Computed values

PBEsol+SOC predicts that CuNiO2 in C2/m, no. 12 has a total magnetic moment per atom of 0.24 Bohr magnetons per atom.